According to sX-LDA, ScTa₃Zr₂ in No. 189 has a density of states within about 0.2 eV of the Fermi level of 1.007 states/eV per atom.